First-principles data

* Hf2MgPd3 in P4/mmm: LDA+SOC DOS near EF (about ±0.2 eV) 0.738 states/eV per atom
* RbTaSCl4 in C2, -2% biaxial strain in the (010) plane: HSE06 hybrid DFT calculated min. direct gap 3.620 eV
* Ca4MgSTe4 in Immm: DFT-LDA atomic volume 27.8 Å³/atom
* BeLiP in R-3m: r2SCAN meta-GGA CBM effective mass 0.32 m_0
* Hg7SSe7Zn in P3m1: DFT (PBEsol) (remark: without LO-TO splitting) highest Γ-point phonon frequency 255 cm^-1
* AsGaInSb in P4/nmm: r2SCAN+SOC (remark: doubtful) DOS near EF (about ±0.4 eV) 0.352 states/eV per atom
* Ge3Si5 in R3m: GFN1-xTB (tight binding) calculated min. direct gap 0.521 eV
* CoCu3 in R-3m: HSE06 hybrid DFT E_f 0.02 eV/atom